Within r²SCAN, Ga diffusing by the vacancy mechanism in hexagonal ZrB<sub>2</sub> (P6/mmm) (on Zr's site, paired with a vacancy of Zr) (remark: not checked against measurements; may not be converged with the cell's size) is found to have a binding energy of the solute–vacancy pair (positive values mean binding) of 0.51 eV.